Computed values

## bare SnO2(110) in the rutile structure, ordered monolayer of the carboxylic acid C12H24O2 (R-COOH → RCOO* + H*, R = undecyl, H* on a surface anion)
BEEF-vdW on rev-vdW-DF2 geometries results
remark: not checked against measurements; sensitive to the slab's thickness; a small difference, which magnifies errors
reaction energy per additional molecule as coverage goes from 2.33 to 3.11 nm⁻² (negative if favourable): -2.1 eV

## decomposition of Si3H8* to SiH3SiH2* + SiH3* on t-MoSi2(112) with Si termination and a precoverage of 14.5 F/nm², 1.24 nm² cell
r2SCAN+rVV10//rev-vdW-DF2 results
remark: the same calculation in rev-vdW-DF2 missed its lab check on clean surfaces' barriers; the surface itself rearranges; the layer rearranges into a higher form than its reference, and a lower one may exist; an adsorbed state may be short-lived; the layer has a lower arrangement that the search missed; counts from the reactant's rearranged layer; may include a further rebuilding of the surface; no saddle, and the path may rise further
highest energy on the proposed pathway, referenced to products adsorbed on separate slabs: 2.25 eV

## 4H-SiC [P63mc], Li on C's site, 4H polytype, quasi-cubic (k) C site, charge +1, Li relaxed off the site, like an interstitial beside a vacancy, no free-carrier scattering, 1e20 defects/cm³, averaged over directions
PBEsol (partly with r2SCAN force constants) + T-matrix and Boltzmann transport results
remark: the same calculation in r2SCAN missed its lab check on dopants that give free carriers; the defect's scattering is probably a little low; from a small supercell, whose images affect the defect strongly; sensitive to a small gap between the defect's levels
decrease in the lattice contribution to the thermal conductivity at 300 K: 70 %
extra thermal resistivity at T = 300 K: 5.6 m K/kW

## single Cu atom adsorbed on a pseudomorphic Ni bilayer on Ru(0001)
transition-state theory on PBEsol results
remark: not checked against measurements; the search for paths was incomplete; the adatom is metastable, as it's lower once it enters or rearranges the surface; a saddle lies slightly off the traced path; it's partly embedded in the top layer; the added element's arrangement is assumed; the prefactor is assumed, and may be tenfold off
rate per path of the adatom exchange mechanism with a surface-layer atom at 25 °C: 9.3e+09 s⁻¹
rate per path of the adatom exchange mechanism with a surface-layer atom at 100 °C: 3.2e+10 s⁻¹
rate per path of the adatom exchange mechanism with a surface-layer atom at 250 °C: 1.4e+11 s⁻¹

## amorphous multicomponent oxide with In, Ga and Zn cations in a mole ratio of 1:4:1, O atom (neighbours Zn at 1.97 Å (which has 4 O), Zn at 2.00 Å (5 O), Ga at 2.06 Å (5 O), In at 2.25 Å (5 O)), defect-free, quenched sample 6, rearranged to a lower form, 1 eV broadening, energy scale calibrated to ZnO's measured peak
r2SCAN with a full core hole results
remark: such values missed their lab check; a learned potential made the glass
onset energy of the oxygen K-edge NEXAFS spectrum at the 0.25 Mb level: 532.29 eV
center of gravity of the O K-edge absorption from 528 to 548 eV: 538.43 eV
O K-edge XAS peak position (1st of 2 peaks): 534.0 eV
O K-edge photoabsorption peak location (no. 2 of 2): 537.7 eV

## 2H-tungsten diselenide, W vacancy complexed with a H interstitial (V_W–H_i), 2H polytype, at the measured lattice, charge -2, Cs but nearly C2v symmetry, local vibrational mode: the highest of 3
HSE06 results
ν_harm: 1243 1/cm

## HfSSe(S-Hf-Se)/HfSe2 on sliding AbC AbC → AbC BcA, HfSSe on top and its atoms listed from the bottom, sites lettered from the bottom, anions in capitals, strained to a common lattice
optB86b-vdW results
remark: not checked against measurements; sensitive to the choice of valence shells
interlayer binding energy for AbC AbC stacking: 22.05 meV/Å^2
barrier for layer sliding away from the AbC AbC registry: 30.50 meV per unit cell
sliding barrier per area out of AbC AbC stacking: 2.576 meV/Å^2
barrier to interlayer sliding from the AbC BcA stacking order: 3.20 meV per unit cell
maximum interlayer shear stress for sliding out of AbC AbC stacking: 472 MPa

## bare Co(0001), band of the antisymmetric Co-O stretch of O bonded to three Co (2 modes per cell) at the reacting site after the step MoO2Cl2 → MoOCl2* + O*, 0.8 nm² cell
rev-vdW-DF2 results
remark: not checked against measurements; the product may have lower forms
surface-normal component of the infrared intensity per cell: 0.0 km/mol

## amorphous multicomponent oxide with In, Ga and Zn cations in a mole ratio of 2:1:3, O atom (bonded to 3 Zn; to 1 In and 3 Zn without the defect; 1.49 Å from the defect) at interstitial H (charge +1; as a hydroxyl; nearest metals In at 2.4 Å, Zn at 2.4 Å, Zn at 2.5 Å, Zn at 2.6 Å and Zn at 2.7 Å)
r²SCAN results
remark: not checked against measurements; a learned potential made the glass; without the cell's charged background, about 0.2 eV higher per unit of positive charge; with the core hole its sign may differ
initial-state O 1s core-level binding energy shift relative to the O average in the defect-free film: 0.01 eV
initial-state chemical shift of the O 1s XPS binding energy from the same atom's defect-free value: -0.22 eV

## O vacancy with 2 N in place of 2 O beside it near the interface of orthorhombic HfO2(100) on amorphous SiO2, 0.7 Å into the orthorhombic HfO2 from interface 1
HSE06 results
remark: one site in one model; shallow levels aren't counted; involves a charge at which two N have bonded as N2 or its anion; the defect moves or rebonds away from this site; includes a wider rearrangement of the stack; its depth differs with its charge
most stable charge state for EF at the valence band maximum of orthorhombic HfO2: 6 e
favored charge state at EF = EC of orthorhombic HfO2: -2 e

## reaction Ru(Me-amd)2(CO)2* → Ru(Me-amd)2(CO)* + CO* on Al-terminated RuAl(100) precovered with 1.9 Me-amd per nm², 1.61 nm² cell, Me-amd: N,N'-dimethylacetamidinate
harmonic transition-state theory on r2SCAN+rVV10//rev-vdW-DF2 results
remark: the same calculation in rev-vdW-DF2 missed its lab check on clean surfaces' barriers; any barrier to entering the layer is left out; DFT didn't follow the whole path; may be too fast, as any rise to the separated fragments isn't counted
log10 of the probability of reaction per impinging gas molecule at 300 °C, provided the layer does not block it: 0.0

## amorphous indium zinc oxide with an atomic In:Zn ratio of 1:3, O atom (neighbours Zn at 1.89 Å (which has 3 O), Zn at 2.07 Å (4 O), In at 2.17 Å (6 O), In at 2.26 Å (5 O); 2.56 Å from the defect) at an O vacancy (charge +2; the missing O was bonded to 1 In and 3 Zn; nearest metals Zn at 2.2 Å, Zn at 2.2 Å, In at 2.6 Å, Zn at 2.6 Å and Zn at 3.5 Å)
HSE06 ΔSCF on r2SCAN geometries results
remark: not checked against measurements; a learned potential made the glass; without the cell's charged background, about 0.2 eV higher per unit of positive charge
core-electron binding energy shift ΔCEBE of O 1s from the O mean in the defect-free film: 0.57 eV